First-principles data

Sc3Rh5B2 (P4/mbm), r2SCAN structure by LAK → resistivity–mean free path product for transport along a, constant-λ approximation 30.2 ×10⁻¹⁶ Ω m², ρ₀λ product along c (constant mean free path approximation) 10.5 ×10⁻¹⁶ Ω m², ratio λ/⟨σ⟩ of mean free path to direction-averaged conductivity (constant λ) 18.6 ×10⁻¹⁶ Ω m²